{"compound": "PbGa2O4", "space_group": "Ama2", "method": "hybrid DFT (HSE06)", "minimum direct CB1–CB2 splitting near the CBM (HSE06, up to 5 eV) [eV]": 0.58}
{"compound": "LaCdAsO", "space_group": "P4/nmm", "system": "carriers: electrons", "method": "hybrid DFT (HSE06)", "minimum direct CB1–CB2 splitting near the CBM (HSE06, up to 5 eV) [eV]": 0.06}